Calculated properties

- Ga2B4As3Sb3 [P3m1], neutral V_As (next to 1 B), 36 atoms per supercell: r2SCANh (remark: doubtful) computed maximum gap around the Fermi energy 0.289 eV, computed E_LUMO − E_HOMO 0.289 eV, net spin magnetisation per cell 1 μ_B